## orthorhombic barium magnesium fluoride [Cmcm], Au at the Mg position, site fraction 1/4
HSE06 results
substitution energy E_sub: 9.0 eV

## tetragonal perovskite lead titanate
HSE06 results
computed max. energy gap near EF: 3.208 eV
computed ε(lowest unoccupied) − ε(highest occupied): 3.208 eV

## Rb2LiVS4 [Fddd], (010) surface, 9.8 Å film
HSE06 results
average nearest-neighbor distance ⟨dNN⟩: 2.442 Å
distance between the top and bottom atomic planes of the slab: 8.886 Å
shortest interatomic distance: 2.115 Å

## Mo2STe3 [C2/m], sheet, 4 layers
r²SCAN+rVV10 results
average nearest-neighbor distance ⟨dNN⟩: 2.563 Å
vertical distance between the top and bottom atoms: 24.65 Å
average layer spacing d_avg: 6.995 Å